Computed values

Crystal & Symmetry & System & Method & ΔE vs. the undeformed cell [meV/atom] & Average in-plane stress (tensile positive) [GPa] \\
\hline
zinc-blende GaSb & F-43m, cubic & +2% biaxial strain parallel to (001), zero out-of-plane strain & DFT (PBEsol) & 7.768 & 2.117 \\
wurtzite CdO & - & (10-10) biaxial strain, ε = +1.5% & r2SCAN+D4 & 1.185 & 0.818 \\